First-principles data

* tetragonal FrCsAt2 (P4/mmm, no. 123): SCAN+rVV10 mixing energy relative to FrAt and CsAt in the Pm-3m structure 1.003 meV per atom